Ca1 Co1 Si1 (P4/nmm), point defect Au_Co, 1 out of 8 by r²SCAN+rVV10 → density of states within about 0.4 eV of the Fermi energy 0.565 states/eV per atom
1T-TiTe2 (P-3m1) by rev-vdW-DF2 → density of states within about 0.4 eV of the Fermi energy 0.539 states/eV per atom